| Crystal | Space group | Functional | Remark | Energy of mixing from MgHgS2 and MgCdS2 in the R-3m structure [meV/atom] |
|---|---|---|---|---|
| Cd2 Hg1 Mg3 S6 | C2/m, no. 12 | HSE | doubtful: it includes the strain energy of another functional's geometry | -1.903 |